Task: estimate the r2SCAN result for CrB-type YGe.
Answer: 4d orbital population per Y atom (occupied states) 2.1, centre of gravity of the occupied Y 4d states with respect to the Fermi energy -2.15 eV, 4s orbital population per Ge atom (occupied states) 1.3, centre of gravity of the occupied Ge 4s states with respect to the Fermi energy -8.80 eV, 4p orbital population per Ge atom (occupied states) 2.9 and centre of gravity of the occupied Ge 4p states with respect to the Fermi energy -2.80 eV

Task: estimate the r²SCAN+rVV10 shifted to the HSE06 gap result for CsBa₂I₅ (Immm).
Answer: lowest photon energy with direct absorption coefficient α_dir ≥ 1 μm⁻¹ 4.45 eV, calculated excess of the optical onset over the energy gap 0.38 eV, lowest photon energy with direct absorption coefficient α_dir ≥ 10 μm⁻¹ 5.18 eV, optical absorption coefficient for vertical transitions at a wavelength of 589 nm 0.00 per μm and η_max of an ideal 0.5 μm thick solar cell (direct transitions only) 0.0 %